| Formula | System | Theory | Zero-point vibrational energy (ZPVE) [eV] | Lowest harmonic vibrational wavenumber [cm⁻¹] | Maximum harmonic wavenumber ν̃_max [cm⁻¹] |
|---|---|---|---|---|---|
| gaseous GaH2(NH2) | name: amidodihydridogallium | ωB97X-D3(BJ) | 1.064 | 330 | 3726 |